Task: estimate the transition-state theory on optB88-vdW//r²SCAN+rVV10 result for dicarbonyl(methylcyclopentadienyl)(nitrosyl)molybdenum adsorbed on a full inhibitor layer of bis(dimethylamino)dimethylsilane (bound by SiMe2(NMe2)2 + H* → SiC4H12N* + C2H7N; 2.1 per nm²), less one molecule per cell, on a-SiO2 with a surface OH coverage of 4.1 per nm² (A = 1.45 nm², P = 10 Pa) (remark: not checked against measurements; one patch of a glass that a learned potential made; the reference layer relaxed to a lower form; the slab has a lower form; with estimated vibrations).
Answer: log10 of the fractional coverage of physisorbed or chemisorbed intact molecules in equilibrium with the gas at 250 °C, not counting reactions -5.1